Computed values

Calculations on random vacancies on the Si sublattice of hexagonal VSi2 [P6222, No. 180] (9% Si-site defects, equivalent to 5.8 in every 100 lattice sites, spins initialized ferromagnetically) with PBEsol yield a mass density of 4.60 g/cm^3 and a relative volume difference from the pristine crystal with the same number of sites (uncertain by 0.5 percentage points or more) of -1.3 %.
With r²SCAN+rVV10, we obtain for a-CaMgSi2O6 (over 5 supercells of 110 atoms each) (remark: a learned potential made the glass) a density of 2.78 g/cm³.